amorphous InGaZnO4 with a low mass density of 5.24 g cm⁻³, O atom (bonded to 1 Ga and 2 Zn; 3.90 Å from the defect) at an O vacancy (charge +2; the missing O was bonded to 1 In and 3 Zn; nearest metals In at 2.2 Å, Zn at 2.3 Å, Zn at 2.4 Å, Zn at 2.5 Å and Ga at 3.6 Å) by HSE06 on r2SCAN geometries (remark: such values missed their lab check; a learned potential made the glass; includes a lasting rearrangement of the glass) -> quadrupole coupling C_Q of ¹⁷O 4.60 MHz